Computed values

Task: estimate the r2SCAN+rVV10 result for the (101̄1) facet of rhombohedral Ba₂Mg₁₅Al₂ (R3̄m).
Answer: E_surf 0.8 J/m^2

Task: estimate the r²SCAN result for the (010) surface of Mn3B (Cmcm).
Answer: r2SCAN-calculated energy of nondissociative adsorption of H₂O -0.55 eV

Q: What does GGA-PBEsol give for orthorhombic WNi₃ (Pmmn)?
A: The net magnetization is 0.0 Bohr magnetons per atom.

Task: estimate the r²SCAN result for the (211) surface of HfB12 (Fm-3m).
Answer: E_surf 3.0 J/m^2

Task: estimate the r2SCAN+rVV10 result for the (3 1 1) facet of orthorhombic potassium metatitanate (K₂TiO₃) (Cmcm).
Answer: E_surf 0.7 J/m^2

Task: estimate the r2SCAN+rVV10 result for tetragonal Au₆InAl₂ (I4/mmm).
Answer: mass per unit volume 14.61 g/cc, energy above the convex hull of competing phases 38 meV per atom, cohesive energy 3.90 eV/atom and density of states at the Fermi energy 0.25 per eV per atom

Q: What does an estimate of Ce³⁺'s light (r2SCAN+U ΔSCF and a learned potential's force constants, scaled to measurement) give for hexagonal CaLa₄Si₃O₁₃ (P6₃)?
A: The estimated photon energy of 5d → 4f emission from trivalent cerium is 3.50 eV.

Q: What does r²SCAN give for the (0001) surface of In6WO12 (R-3)?
A: The ionization energy is 7.1 eV.

Q: What does r2SCAN+rVV10 give for the (1 0 0) facet of monoclinic ordered Sb₂Te₁.₅S₁.₅ (Cm) (remark: from the mean of two unlike faces)?
A: The semilocal EA is 4.45 eV and the semilocal IP is 4.68 eV.

Q: What does HSE06 with spin-orbit coupling where it matters, over all directions give for monoclinic ordered In₁.₇₅Ga₀.₂₅O₃ (C2/c)?
A: The electron band mass is 0.23 m_0.

Q: What does r²SCAN give for the (113) surface of TiWAl6 (P4/mmm)?
A: The E_surf is 1.8 J/m^2.

Q: What does r2SCAN+rVV10, without spin-orbit coupling, averaged at 300 K, over all directions give for tetragonal Cu₂MgSiTe₄ (I4̄2m)?
A: The avg. mh* is 0.53 m_0.

Q: What does r²SCAN give for the (101̄0) facet of trigonal MgPt₂Ga₂ (P3̄m1)?
A: The E_surf is 1.1 J/m^2.

Q: What does r2SCAN+rVV10 give for Ca2MgSb2 (Pnma)?
A: The net magnetization is 0.0 Bohr magnetons per atom.

Q: What does r²SCAN give for hexagonal EuCu₂Al₃ (P6/mmm)?
A: The modulus of rigidity is 67 GPa and the Young's modulus is 161 GPa.

Q: What does HSE give for orthorhombic ordered Mg₀.₅Cd₀.₅Se (Pna2₁)?
A: The calculated direct gap Eg^dir is 2.64 eV.

Task: estimate the r²SCAN result for the (0 0 1) facet of alumotantite (aluminum tantalate).
Answer: E_surf 1.4 J/m^2

Task: estimate the r²SCAN result for cubic Li₂PdGa (F4̄3m).
Answer: modulus of rigidity 31 GPa and Young's modulus 82 GPa

Q: What does r2SCAN+rVV10 give for the (3 1 1) facet of NaCl-type indium arsenide?
A: The E_surf is 0.7 J/m^2.
In experiments on InAs (F-43m), the surface energy is 0.43 J/m² (single crystal, (110) face, indentation).

Q: What does HSE give for monoclinic Cu₂SiTe₃ (Cc)?
A: The calculated E_gap is 0.9 eV.

Task: estimate the r2SCAN+rVV10 result for the (211) surface of Ca2TiO4 (I4/mmm).
Answer: E_surf 1.3 J/m^2

Q: What does r2SCAN+U, scaled to measurement give for CaTiO3 (R-3)?
A: The Mn²⁺ emission energy (r2SCAN+U) is 1.95 eV.

Q: What does r²SCAN give for LiCu2S2 (P-3m1)?
A: The K0 is 62 GPa.

Q: What does r²SCAN give for tetragonal PdCd₃ (I4/mmm)?
A: The mass per unit volume is 9.93 g/cc, the energy above the convex hull of competing phases is 22 meV per atom, the cohesive energy is 2.08 eV/atom and the density of states at the Fermi energy is 0.27 per eV per atom.

Task: estimate the the study of adsorption in HSE06 (starting from r2SCAN's structures) result for the (001) surface of Nb5W3 (P4/mmm) (remark: on one of two sides that nearly tie).
Answer: adsorption energy E_ads of O at the HSE06 level -2.06 eV, adsorption energy E_ads of N at the HSE06 level -3.08 eV and difference in adsorption energies (N minus O) at the HSE06 level -1.019 eV

Task: estimate the r2SCAN+rVV10 result for triclinic Na₆GaAs₃ (P1̄).
Answer: calculated direct gap Eg^dir 1.18 eV

Task: estimate the the study of a defect (r2SCAN, against HSE06's band edges) result for an interstitial calcium atom in orthorhombic zirconia (ZrO₂) (Pca2₁).
Answer: defect formation energy for a midgap Fermi level, minimized over the allowed atomic chemical potentials 3.67 eV and energy to form the interstitial from its elemental reservoir at a mid-gap Fermi level 2.07 eV

Task: estimate the r²SCAN result for the (1 1 1) facet of orthorhombic Ca₂PtO₄ (Pbam).
Answer: E_surf 1.5 J/m^2

Q: What does the study of doping limits (r2SCAN+rVV10, against HSE06's band edges) give for orthorhombic BaAu₂SiSe₄ (C222₁)?
A: The CBM energy minus n-type Fermi-level pinning energy is 0.959 eV.

Q: What does r2SCAN+rVV10 give for tetragonal ordered K₀.₅Li₀.₅Te (I4̄m2)?
A: The E_form is -0.9 eV/atom.

Q: What does r²SCAN give for orthorhombic Ti₁₃In₃ (Amm2)?
A: The E_form is -0.1 eV/atom.

Q: What does HSE give for K2Pb2O3 (I213)?
A: The calculated direct gap Eg^dir is 2.35 eV.